r2SCAN+rVV10 gives orthorhombic Bi2Se3 (space group Pnma) a share of Bi s in the valence edge of 16 %.